Formula; Space group; System; Functional; Remark; Result; observed
a free-standing (100) film of 6 cation layers cut from antipolar orthorhombic (Pbca) Hf0.5Zr0.5O2; -; indexed on a 10.0 × 5.2 × 5.1 Å cell, Hf and Zr in alternate planes, with 2 NH3 taken up on each face per 27 Å² cell; r2SCAN+rVV10; not checked against measurements; "specific surface energy (mean of both faces, relative to the crystal and free NH3 at 0 K) 0.52 J m⁻²; energy above the monoclinic bulk (space group P21/c), with NH3 referenced to the free molecule at 0 K 166.2 meV per cation; energy of the parent bulk crystal relative to the bulk monoclinic (P21/c) phase 21.6 meV per cation"; -
freestanding HfO2 membrane with (100) faces and 4 cation layers, derived from the polar oIII polymorph (Pca2_1); -; bulk P along [001], H2O surface density of 2 per 25 Å² on each of the two faces; PBEsol on r2SCAN+rVV10 geometries; the same calculation in r2SCAN+rVV10 missed its lab check; specific surface energy (mean of both faces, relative to the crystal and free H2O at 0 K) -0.18 J m⁻²; -
freestanding ZrO2 membrane with (101) faces and 6 cation layers, derived from the polar oIII polymorph (Pca2_1); -; P ∥ c, 3 H2O(ads) per face and 1 H⁺ transferred (+ face → − face) per 37 Å² cell; one-shot HSE06 on r2SCAN+rVV10 orbitals and geometries; not checked against measurements; specific surface energy (mean of both faces, relative to the crystal and free H2O at 0 K) -0.03 J m⁻²; -
cobalt(20-23) surface; P63/mmc; miscut from (10-11), no reconstruction, short first interlayer spacing on the terrace, second-lowest-energy step-edge termination (PBEsol), minimum coordination number 7 at Co; LDA on rescaled PBEsol geometries; not checked against measurements; specific surface energy 3.25 J m⁻²; Co (Fm-3m): mean surface energy 1.95 J/m² (solid-vapour, near melting point)
unsupported (110) nanosheet of 10 cation layers taken from cubic rock-salt AlN (Fm-3m); -; double-sided adsorption, 2 H2O per side per (2×2) cell of 46 Å²; r2SCAN on r2SCAN+rVV10 geometries; the same calculation in r2SCAN+rVV10 missed its lab check; "specific surface energy (mean of both faces, relative to the crystal and free H2O at 0 K) 0.30 J m⁻²; binding energy per adsorbed H2O relative to the pristine film (negative for favorable binding) -4.655 eV"; -
tungsten(523) surface; Im-3m; vicinal to (211), no surface reconstruction; PBEsol; not checked against measurements; specific surface energy 3.88 J m⁻²; W (bcc, Im-3m): mean surface energy 2.8 J/m²
free-standing rutile (P42/mnm) SnO2(110) slab with 4 cation layers; -; 2×1 cell (43 Å²), 1 O on each side, each exchanged for 2 Cl; r2SCAN on r2SCAN+rVV10 geometries; not checked against measurements; "specific surface energy (mean of both faces, relative to the crystal and free HCl and H2O at 0 K) 0.51 J m⁻²; energy referenced to the bulk rutile-type (P42/mnm) phase and free HCl and H2O molecules at 0 K 171.4 meV per cation; total-energy change per oxygen atom of the bare film replaced by 2 Cl, with uptake of HCl and release of H2O (exothermic if negative) -2.127 eV; magnitude of the vacuum-level offset between the two faces 0.00 eV"; -
free-standing α-Al2O3 in the corundum structure (R-3c, (11-20) slab, thickness = 6 cation layers); -; indexed to lattice parameters 4.8, 4.8 and 13.0 Å, both faces N-substituted, each with 1 × (2 N for 3 O) per 36 Å² cell; one-shot HSE06 on r2SCAN+rVV10 orbitals and geometries; not checked against measurements; "specific surface energy (mean of both faces, relative to the crystal and free NH3 and H2O at 0 K) 4.24 J m⁻²; energy relative to bulk α-corundum (R-3c) and free NH3 and H2O at 0 K 784.1 meV per cation; reaction energy ΔE of the bare slab with NH3, giving off H2O, per 3 O removed and 2 N incorporated (ΔE < 0 favourable) 4.691 eV; ΔIP vs. bare film (bulk VBM reference, mean of both surfaces) -1.19 eV"; -
Ni; Fm-3m; (354) surface, unreconstructed, vicinal to (111); r2SCAN+rVV10 on rescaled PBEsol geometries; not checked against measurements; specific surface energy 2.71 J m⁻²; Ni (Fm-3m): mean surface energy 1.94 J/m² (at melting point, in vacuum, zero creep)
self-standing CeO2(100) film of 6 cationic layers derived from the bulk Fm-3m fluorite structure; -; pristine surfaces, ε_biaxial = -2%; r2SCAN+rVV10; not checked against measurements; "specific surface energy (mean of both faces, relative to the equally strained crystal) 1.92 J m⁻²; energy relative to the bulk cubic (fluorite, Fm-3m) phase without strain 607.6 meV per cation; energy of the equally strained crystal that it was cut from relative to the bulk cubic (fluorite, Fm-3m) phase without strain 41.9 meV per cation; magnitude of the vacuum-level offset between the two faces 0.00 eV"; -
a free-standing (001) film of 6 cation layers cut from β (C2/m) Ga2O3; -; indexed on a 12.2 × 3.0 × 5.8 Å cell, 2×1 cell, with 2 × (O replaced by NH) on each face per 37 Å² cell; LDA on r2SCAN+rVV10 geometries; not checked against measurements; "specific surface energy (mean of both faces, relative to the crystal and free NH3 and H2O at 0 K) 1.66 J m⁻²; energy relative to the bulk β (C2/m) phase and free NH3 and H2O at 0 K 320.7 meV per cation; reaction energy ΔE per replacement of O with NH on the pristine film, consuming NH3 and releasing H2O (negative if favourable) -0.049 eV"; -
molybdenum disilicide; -; crystal surface cut parallel to the (3 3 -2) plane, C11b structure, unreconstructed, vicinal to (110), lowest-energy step termination in PBEsol at midway chemical potentials, least-coordinated atom Si with 5 neighbours, 1 extra Si atom per period beyond the crystal and terraces; LDA on rescaled PBEsol geometries; not checked against measurements; specific surface energy (chemical potentials midway between the pure elements' limits) 2.51 J m⁻²; -
unsupported (110) nanosheet of 10 cation layers taken from cubic rock-salt ZnO (Fm-3m); -; double-sided adsorption, 3 H2O per side per (2×2) cell of 51 Å²; LDA on r2SCAN+rVV10 geometries; the same calculation in r2SCAN+rVV10 missed its lab check; "specific surface energy (mean of both faces, relative to the crystal and free H2O at 0 K) -0.23 J m⁻²; binding energy per adsorbed H2O relative to the pristine film (negative for favorable binding) -2.193 eV"; -